Simulation summary

According to r2SCAN+rVV10, P21/c ZrO₂ (clamped to the polar phase's (111) plane at 0% biaxial strain, in its own lowest orientation) (remark: the monoclinic phase is strongly distorted) has a mean Zr charge state from Bader partitioning, positive for electron loss of 2.69 e and a mean O charge state from Bader partitioning, positive for electron loss of -1.35 e.
According to r2SCAN+rVV10, undoped tetragonal ZrO₂ (P42/nmc) with charge-uncompensated vacancies on 1.56% of O sites (clamped to the polar phase's (111) plane at +2% biaxial strain, in its own lowest orientation, Zr32O63 cell) has a mean Zr charge state from Bader partitioning, positive for electron loss of 2.66 e and a mean O charge state from Bader partitioning, positive for electron loss of -1.35 e.
At the r2SCAN+rVV10 level, monoclinic (P21/c) HfO2 with Zr on 75% of the cation sites, with the dopants filling adjacent cation planes in turn, normal to the polar phase's c axis (stress-free, Zr24Hf8O64 cell) shows a mean Zr charge state from Bader partitioning, positive for electron loss of 2.68 e, a mean Hf charge state from Bader partitioning, positive for electron loss of 2.72 e and a mean O charge state from Bader partitioning, positive for electron loss of -1.35 e.